Relaxed structures from a DFT study of N on Se's site at the Se core of the 30° Shockley partial in ZnSe (F-43m)

They can include metastable forms and reference structures, such as a clean host or a free molecule. Learned potentials proposed many of the starting structures, and made any amorphous part.

The defect in the dipole's cell (NSe287Zn288, charge +1), relaxed in r2SCAN:
576
Lattice="21.4935 -19.6491 0.9503 20.2659 19.6491 -1.1305 0 0 16.0278" pbc="T T T"
Zn 27.24 10.259 -0.518
Se 27.249 12.693 -0.478
Se 15.68 6.087 -0.392
Se 22.657 6.131 -0.354
Zn 17.993 6.908 -0.354
Zn 24.949 6.975 -0.414
Se 17.984 9.37 -0.383
Se 24.939 9.417 -0.43
Zn 13.335 10.17 -0.447
Zn 20.296 10.2 -0.378
Se 13.361 12.648 -0.44
Se 20.313 12.657 -0.354
Zn 15.691 13.456 -0.366
Zn 22.626 13.493 -0.382
Zn 22.707 3.684 -0.274
Se 22.663 15.944 -0.313
Zn 18.08 16.761 -0.27
Se 25.242 -0.418 -0.071
Zn 20.569 0.403 -0.103
Zn 27.487 0.468 -0.097
Se 23.121 -3.675 0.096
Zn 18.457 -2.855 0.107
Zn 25.427 -2.875 0.12
Se 30.21 -3.626 0.23
Zn 30.193 -6.131 0.32
Zn 11.649 -3.033 0.276
Se 13.953 -6.994 0.376
Zn 9.302 -6.156 0.548
Se 9.321 -3.726 0.617
Zn 32.562 -2.914 0.573
Se 37.238 -3.724 0.659
Zn 4.711 -2.862 0.77
Se 39.7 -0.424 0.804
Zn 9.336 0.355 0.843
Se 4.78 -0.412 0.891
Se 32.774 -0.416 0.858
Zn 37.419 0.419 0.856
Zn 2.518 0.44 0.958
Se 37.583 2.868 1.06
Se 9.851 2.746 1.249
Zn 5.107 3.691 1.187
Zn 33.082 3.798 1.204
Se 33.067 6.214 1.275
Zn 30.744 0.671 1.403
Zn 7.517 6.902 1.369
Se 30.754 3.037 1.451
Zn 12.25 3.479 1.527
Se 12.179 5.994 1.504
Zn 28.409 7.034 1.459
Se 28.41 9.459 1.473
Zn 26.091 13.511 1.539
Se 26.128 6.164 1.586
Zn 14.485 6.869 1.599
Zn 21.485 6.945 1.649
Se 14.495 9.347 1.564
Se 21.468 9.396 1.623
Zn 16.815 10.174 1.617
Zn 23.773 10.23 1.581
Se 16.842 12.642 1.637
Se 23.782 12.675 1.609
Se 16.948 2.839 1.704
Se 23.891 2.862 1.739
Zn 19.241 3.663 1.736
Zn 26.153 3.728 1.659
Se 19.183 6.119 1.658
Zn 19.163 13.473 1.654
Se 19.215 15.933 1.726
Zn 21.537 16.778 1.706
Se 14.877 -0.431 1.898
Se 21.767 -0.412 1.923
Se 28.708 -0.405 1.933
Zn 17.158 0.382 1.907
Zn 24.047 0.418 1.91
Se 24.246 -16.76 2.098
Zn 19.639 -15.935 2.131
Se 19.636 -3.678 2.112
Se 26.641 -3.667 2.146
Zn 15.038 -2.865 2.128
Zn 21.93 -2.86 2.087
Se 19.699 -13.484 2.209
Se 26.658 -13.497 2.207
Zn 22.022 -12.661 2.183
Se 22.04 -10.206 2.21
Zn 24.361 -9.397 2.219
Se 17.38 -6.92 2.231
Se 24.355 -6.935 2.191
Zn 19.692 -6.123 2.187
Zn 26.675 -6.141 2.231
Zn 28.964 -2.893 2.189
Zn 15.127 -12.644 2.302
Se 29.023 -10.262 2.299
Zn 17.415 -9.364 2.252
Se 31.361 -6.963 2.342
Se 12.754 -3.731 2.326
Se 15.112 -10.214 2.351
Zn 31.347 -9.454 2.389
Zn 12.769 -6.154 2.362
Zn 10.462 -9.385 2.488
Se 10.454 -6.957 2.539
Zn 33.696 -6.186 2.509
Se 33.742 -3.703 2.578
Zn 8.156 -2.821 2.626
Se 5.853 -3.704 2.739
Zn 36.096 -2.904 2.667
Se 8.282 -0.445 2.834
Se 36.244 -0.434 2.848
Zn 40.856 0.425 2.823
Zn 6.05 0.377 2.86
Zn 33.998 0.464 2.885
Se 1.378 -0.411 2.955
Zn 36.479 3.723 3.079
Se 6.281 2.843 3.167
Se 34.153 2.893 3.187
Zn 8.685 3.491 3.297
Zn 31.909 7.032 3.295
Se 8.686 6.016 3.359
Zn 29.551 3.831 3.471
Se 29.589 6.24 3.45
Zn 11.007 6.852 3.485
Se 11.014 9.346 3.45
Zn 27.241 10.264 3.488
Se 27.244 12.696 3.528
Se 13.453 2.794 3.613
Se 15.693 6.103 3.616
Zn 24.955 6.979 3.594
Se 17.992 9.384 3.625
Se 24.941 9.42 3.578
Zn 13.335 10.17 3.558
Zn 20.305 10.211 3.629
Se 13.362 12.648 3.566
Zn 15.692 13.458 3.641
Zn 22.637 13.502 3.621
Se 27.33 2.895 3.668
Zn 15.753 3.639 3.685
Zn 22.719 3.69 3.736
Se 22.663 6.137 3.655
Zn 18.004 6.925 3.653
Se 20.322 12.667 3.652
Se 22.683 15.954 3.692
Zn 18.084 16.761 3.741
Se 11.479 -0.524 3.79
Se 20.434 2.858 3.756
Se 18.318 -0.412 3.946
Se 25.236 -0.415 3.936
Zn 13.689 0.331 3.941
Zn 20.602 0.411 3.921
Zn 27.482 0.469 3.91
Se 20.769 -16.77 4.126
Zn 23.1 -15.937 4.105
Se 23.118 -3.672 4.106
Zn 18.454 -2.858 4.103
Zn 25.425 -2.872 4.128
Se 23.171 -13.48 4.181
Zn 25.501 -12.67 4.203
Zn 18.563 -12.648 4.221
Se 25.53 -10.206 4.224
Zn 20.881 -9.389 4.216
Se 20.86 -6.937 4.196
Se 27.868 -6.936 4.246
Zn 16.222 -6.113 4.247
Zn 23.172 -6.13 4.186
Se 16.16 -3.672 4.173
Se 30.211 -3.627 4.236
Se 16.247 -13.484 4.296
Se 18.563 -10.199 4.254
Zn 27.861 -9.415 4.282
Zn 30.195 -6.133 4.325
Zn 11.583 -2.848 4.34
Zn 13.946 -9.387 4.358
Se 13.923 -6.956 4.367
Se 11.627 -10.192 4.476
Zn 9.289 -6.123 4.557
Se 9.283 -3.703 4.617
Zn 32.562 -2.915 4.579
Se 37.241 -3.722 4.667
Zn 4.736 -2.849 4.759
Se 39.704 -0.425 4.821
Se 4.84 -0.397 4.872
Se 32.771 -0.416 4.865
Zn 37.423 0.417 4.867
Zn 2.563 0.436 4.954
Se 37.587 2.866 5.067
Zn 5.116 3.697 5.152
Zn 33.083 3.803 5.211
Se 33.065 6.22 5.282
Zn 7.52 6.918 5.323
Zn 30.742 0.674 5.409
Se 9.913 2.778 5.372
Se 30.754 3.04 5.458
Se 12.196 6.084 5.525
Zn 28.41 7.036 5.467
Se 28.408 9.462 5.481
Zn 26.096 13.522 5.541
Zn 12.229 3.611 5.564
Se 26.13 6.166 5.595
Zn 14.515 6.904 5.608
Se 14.508 9.375 5.572
Se 21.472 9.403 5.631
Zn 16.828 10.192 5.625
Zn 23.778 10.238 5.588
Se 16.853 12.657 5.645
Se 23.787 12.685 5.616
Zn 10.278 0.305 5.673
Se 16.953 2.855 5.724
Zn 19.252 3.673 5.747
Zn 26.155 3.729 5.668
Se 19.187 6.127 5.667
Zn 21.489 6.952 5.657
Zn 19.175 13.483 5.662
Se 19.232 15.942 5.734
Zn 21.558 16.787 5.711
Se 23.892 2.863 5.751
Se 28.706 -0.403 5.939
Zn 17.151 0.408 5.938
Zn 24.051 0.419 5.925
Se 14.875 -0.41 6.008
Se 21.769 -0.411 5.95
Se 24.258 -16.759 6.096
Zn 19.642 -15.934 6.139
Se 19.623 -3.672 6.121
Zn 21.924 -2.861 6.097
Se 19.701 -13.482 6.216
Se 26.663 -13.49 6.199
Zn 22.025 -12.662 6.19
Se 22.043 -10.207 6.217
Zn 24.363 -9.396 6.224
Se 24.356 -6.934 6.196
Zn 19.688 -6.12 6.197
Zn 26.676 -6.139 6.235
Se 26.642 -3.665 6.151
Zn 28.965 -2.891 6.194
Zn 14.992 -2.848 6.175
Zn 15.12 -12.623 6.309
Se 29.025 -10.25 6.289
Zn 17.413 -9.371 6.266
Se 31.364 -6.964 6.347
Se 17.377 -6.928 6.258
Se 12.718 -3.711 6.339
Se 15.098 -10.187 6.36
Zn 31.353 -9.457 6.391
Zn 12.758 -6.137 6.374
Zn 10.458 -9.381 6.492
Se 10.447 -6.952 6.54
Zn 33.698 -6.186 6.516
Se 33.743 -3.702 6.584
Zn 8.17 -2.845 6.648
Se 5.859 -3.685 6.749
Zn 36.097 -2.904 6.674
Zn 40.885 0.423 6.83
Se 8.237 -0.41 6.871
Se 36.241 -0.434 6.855
Zn 5.992 0.471 6.865
Zn 33.996 0.466 6.889
Se 1.418 -0.403 6.963
Zn 36.48 3.723 7.081
Se 6.281 2.905 7.164
Se 34.154 2.894 7.192
Zn 8.669 3.663 7.281
Zn 31.911 7.038 7.303
Se 8.671 6.128 7.356
Zn 29.553 3.834 7.478
Se 29.591 6.244 7.458
Zn 11.018 6.881 7.518
Se 11.02 9.37 7.468
Zn 27.24 10.266 7.497
Se 27.242 12.702 7.536
Se 13.458 2.837 7.633
Se 15.697 6.116 7.629
Zn 24.953 6.98 7.603
Se 17.996 9.39 7.633
Se 24.94 9.423 7.586
Zn 13.342 10.18 7.57
Zn 20.309 10.216 7.637
Se 13.367 12.656 7.575
Zn 15.697 13.462 7.65
Zn 22.644 13.509 7.63
Se 27.332 2.896 7.676
Zn 15.768 3.657 7.716
Zn 22.714 3.689 7.747
Se 22.661 6.137 7.664
Zn 18.009 6.931 7.666
Se 20.329 12.672 7.661
Se 22.698 15.962 7.704
Zn 18.088 16.763 7.744
Se 20.427 2.856 7.77
Se 11.487 -0.444 7.905
Se 25.238 -0.415 7.947
Zn 20.585 0.408 7.945
Zn 27.484 0.47 7.918
Se 18.294 -0.409 7.976
Zn 13.728 0.415 8.039
Se 20.779 -16.771 8.13
Zn 23.11 -15.939 8.104
Se 23.12 -3.673 8.111
Zn 18.442 -2.854 8.119
Zn 25.428 -2.873 8.134
Se 23.178 -13.483 8.185
Zn 25.508 -12.672 8.202
Zn 18.565 -12.648 8.229
Se 25.533 -10.208 8.228
Zn 20.884 -9.39 8.221
Se 20.862 -6.938 8.2
Se 27.87 -6.934 8.248
Zn 23.174 -6.131 8.193
Se 16.141 -3.663 8.198
Se 30.211 -3.625 8.241
Se 16.249 -13.484 8.293
Se 18.566 -10.199 8.264
Zn 27.862 -9.413 8.279
Zn 16.212 -6.105 8.267
Zn 30.196 -6.13 8.328
Zn 11.553 -2.836 8.329
Zn 13.937 -9.354 8.373
Se 13.9 -6.913 8.395
Se 11.627 -10.183 8.481
Zn 9.291 -6.144 8.56
Se 9.284 -3.711 8.634
Zn 32.563 -2.913 8.585
Se 37.245 -3.719 8.674
Zn 4.752 -2.838 8.771
Se 39.707 -0.423 8.817
Se 4.892 -0.382 8.907
Se 32.772 -0.414 8.87
Zn 9.451 0.416 8.917
Zn 37.425 0.419 8.869
Zn 2.594 0.434 8.977
Se 37.589 2.868 9.071
Zn 5.106 3.704 9.164
Zn 33.084 3.803 9.216
Se 9.812 2.837 9.317
Se 33.068 6.22 9.286
Zn 7.5 6.956 9.343
Zn 30.743 0.675 9.415
Se 30.755 3.041 9.465
Se 12.176 6.024 9.547
Zn 28.41 7.039 9.474
Se 28.412 9.467 9.487
Zn 12.21 3.518 9.61
Se 26.13 6.166 9.602
Zn 14.49 6.878 9.623
Se 14.5 9.355 9.582
Se 21.47 9.399 9.64
Zn 16.82 10.179 9.635
Zn 23.776 10.237 9.597
Se 23.791 12.687 9.626
Zn 26.101 13.525 9.555
Se 16.932 2.834 9.745
Zn 26.154 3.729 9.675
Se 19.178 6.116 9.677
Zn 21.481 6.946 9.666
Se 16.849 12.646 9.653
Zn 19.17 13.476 9.669
Se 19.226 15.937 9.74
Zn 21.55 16.781 9.716
Se 23.891 2.862 9.758
Zn 19.23 3.659 9.762
Se 28.709 -0.404 9.945
Zn 24.045 0.417 9.934
Se 21.763 -0.413 9.964
Zn 17.105 0.376 9.983
Se 24.258 -16.759 10.105
Zn 19.646 -15.937 10.142
Se 19.631 -3.676 10.119
Zn 21.928 -2.861 10.102
Se 14.795 -0.409 10.148
Se 19.705 -13.486 10.22
Se 26.658 -13.484 10.212
Zn 22.028 -12.663 10.193
Se 22.046 -10.208 10.221
Zn 24.367 -9.398 10.229
Se 24.36 -6.937 10.201
Zn 19.691 -6.122 10.201
Zn 26.679 -6.141 10.241
Se 26.644 -3.667 10.157
Zn 28.967 -2.892 10.201
Zn 15.002 -2.844 10.218
Zn 15.126 -12.634 10.306
Se 15.11 -10.201 10.344
Se 29.018 -10.222 10.301
Zn 17.417 -9.36 10.275
Se 17.377 -6.914 10.272
Zn 31.35 -9.438 10.401
Se 31.363 -6.95 10.355
Zn 12.733 -6.053 10.402
Se 12.662 -3.594 10.41
Zn 10.466 -9.377 10.501
Zn 33.7 -6.18 10.523
Se 10.449 -6.944 10.551
Se 33.744 -3.697 10.591
Zn 8.203 -2.882 10.679
Zn 36.098 -2.901 10.68
Se 5.876 -3.675 10.766
Zn 40.872 0.425 10.829
Se 8.375 -0.426 10.92
Se 36.243 -0.432 10.858
Zn 6.065 0.435 10.928
Zn 33.997 0.466 10.895
Se 1.402 -0.407 10.954
Zn 36.481 3.722 11.087
Se 6.261 2.884 11.177
Se 34.154 2.894 11.197
Zn 8.613 3.681 11.279
Zn 31.911 7.032 11.308
Se 8.656 6.141 11.361
Zn 29.553 3.833 11.484
Se 29.59 6.242 11.463
Zn 11.007 6.888 11.515
Se 11.014 9.372 11.471
Zn 27.238 10.256 11.504
Se 27.239 12.692 11.548
Se 15.667 6.064 11.635
Zn 24.948 6.975 11.61
Se 17.983 9.363 11.64
Se 24.937 9.417 11.593
Zn 13.338 10.178 11.575
Zn 20.295 10.199 11.645
Se 13.363 12.654 11.581
Zn 22.633 13.497 11.638
Se 13.415 2.633 11.67
Se 27.333 2.895 11.682
Zn 15.69 3.593 11.733
Se 22.656 6.131 11.671
Zn 17.981 6.897 11.674
Se 20.319 12.658 11.668
Zn 15.694 13.46 11.655
Se 22.681 15.951 11.709
Zn 18.083 16.762 11.749
Se 20.422 2.848 11.774
Zn 22.707 3.683 11.753
Se 25.244 -0.419 11.949
Zn 27.487 0.469 11.923
Se 18.271 -0.412 12.005
Zn 20.557 0.401 11.955
Se 20.776 -16.77 12.138
Zn 23.106 -15.937 12.113
Se 23.123 -3.677 12.116
Zn 25.429 -2.877 12.14
Zn 18.446 -2.849 12.104
Se 23.174 -13.482 12.194
Zn 18.567 -12.653 12.231
Zn 25.503 -12.668 12.216
Se 25.531 -10.205 12.239
Zn 20.886 -9.391 12.227
Se 20.866 -6.94 12.204
Zn 23.178 -6.133 12.198
Se 16.145 -3.624 12.233
Se 30.211 -3.623 12.25
Se 16.249 -13.485 12.297
Se 18.569 -10.205 12.265
Zn 27.859 -9.406 12.299
Se 13.93 -6.958 12.344
Se 27.868 -6.929 12.261
Zn 16.214 -6.068 12.286
Zn 30.195 -6.127 12.34
Zn 13.951 -9.391 12.352
Se 11.631 -10.19 12.486
Zn 14.079 0.242 12.484
Zn 9.292 -6.175 12.583
Zn 11.599 -3.013 12.57
Zn 32.563 -2.912 12.593
Se 9.284 -3.739 12.676
Se 37.241 -3.721 12.68
Zn 4.731 -2.852 12.784
Se 39.701 -0.424 12.82
Se 4.844 -0.395 12.893
Se 32.774 -0.414 12.877
Zn 37.42 0.419 12.875
Zn 2.555 0.436 12.966
Zn 9.375 0.466 12.984
Se 37.586 2.868 13.079
Zn 5.095 3.701 13.186
Zn 33.083 3.8 13.223
Se 11.607 -0.575 13.283
Se 9.797 2.86 13.291
Se 33.067 6.216 13.293
Zn 30.744 0.673 13.422
Zn 7.499 6.943 13.367
Se 30.754 3.039 13.471
Se 12.169 6.033 13.535
Zn 28.41 7.034 13.481
Se 28.414 9.461 13.494
Zn 12.227 3.543 13.576
Se 26.13 6.164 13.607
Zn 14.487 6.875 13.622
Se 14.496 9.351 13.585
Se 21.459 9.382 13.645
Zn 16.816 10.175 13.639
Zn 23.765 10.222 13.604
Se 23.776 12.671 13.633
Zn 26.085 13.503 13.567
Se 16.905 2.755 13.729
Zn 26.154 3.728 13.68
Se 19.162 6.083 13.68
Zn 21.463 6.927 13.671
Se 16.844 12.642 13.658
Zn 19.164 13.473 13.674
Se 19.217 15.933 13.745
Zn 21.539 16.781 13.723
Se 23.893 2.861 13.762
Zn 19.192 3.614 13.758
Zn 24.053 0.416 13.934
N 15.012 -0.456 14.042
Se 21.777 -0.418 13.952
Se 28.709 -0.404 13.953
Zn 16.836 0.229 13.965
Se 24.246 -16.761 14.116
Se 19.629 -3.673 14.123
Zn 21.925 -2.868 14.105
Zn 19.643 -15.936 14.151
Se 19.702 -13.485 14.228
Se 26.654 -13.489 14.222
Zn 22.026 -12.663 14.203
Se 22.045 -10.208 14.23
Zn 24.365 -9.399 14.241
Se 24.358 -6.937 14.211
Zn 19.696 -6.114 14.204
Se 26.643 -3.668 14.167
Zn 28.966 -2.892 14.21
Zn 15.068 -2.412 14.162
Zn 15.125 -12.636 14.313
Se 29.017 -10.232 14.315
Zn 17.416 -9.374 14.273
Se 17.389 -6.933 14.259
Zn 26.678 -6.142 14.255
Se 15.106 -10.204 14.351
Zn 31.348 -9.447 14.412
Se 31.361 -6.956 14.364
Zn 12.822 -6.223 14.396
Se 12.932 -3.807 14.393
Zn 10.469 -9.39 14.51
Zn 33.697 -6.183 14.531
Se 10.479 -6.96 14.558
Se 33.742 -3.7 14.599
Zn 8.149 -2.898 14.701
Zn 36.096 -2.903 14.687
Se 5.838 -3.703 14.774
Zn 40.861 0.424 14.835
Se 8.165 -0.442 14.864
Se 36.242 -0.433 14.866
Zn 5.915 0.448 14.948
Zn 33.997 0.465 14.903
Se 1.387 -0.408 14.958
Zn 36.479 3.722 15.095
Se 6.248 2.882 15.193
Se 34.153 2.892 15.205
Zn 8.627 3.638 15.308
Zn 31.91 7.027 15.317
Se 8.66 6.105 15.378
Zn 29.552 3.829 15.491
Se 29.589 6.239 15.471
Zn 11.009 6.865 15.526
Se 11.013 9.355 15.478
Zn 14.11 0.221 15.631
Se 13.464 2.698 15.587
Se 11.69 -0.595 15.708
Se 27.332 2.894 15.689
Zn 15.736 3.626 15.689
Se 20.423 2.85 15.772
Se 18.292 -0.423 15.929
Se 20.771 -16.771 16.147
Zn 23.102 -15.937 16.129
Se 16.161 -3.634 16.129
Se 23.173 -13.482 16.204
Zn 18.564 -12.652 16.241
Zn 25.505 -12.675 16.231
Se 25.53 -10.211 16.25
Zn 20.882 -9.389 16.234
Se 20.863 -6.938 16.212
Zn 16.223 -6.072 16.247
Zn 23.174 -6.131 16.207
Se 16.246 -13.485 16.307
Se 18.565 -10.204 16.273
Zn 27.861 -9.42 16.317
Se 27.868 -6.939 16.272
Zn 13.96 -9.418 16.382
Se 11.632 -10.198 16.498
